Calculated properties

Q: What does SevenNet-l3i5 (machine-learned potential) give for a (101) slab of tetragonal Al<sub>4</sub>Cr in I4/m (thickness t = 12.1 Å)?
A: The surface energy is 1.26 J/m2.

Task: estimate the EAM (force field) result for monoclinic Ag<sub>3</sub>Au<sub>2</sub> in C2/m.
Answer: volume 16.8 Å³/atom